| formula | case | theory | remark | ¹⁷O C_Q [MHz] |
|---|---|---|---|---|
| amorphous indium-zinc oxide (2:1 In:Zn) | O atom (bonded to 3 In and 1 Zn at 2.02 to 2.26 Å), defect-free, melt-quenched sample 2 | HSE06 on r2SCAN geometries | such values missed their lab check; a learned potential made the glass | 3.07 |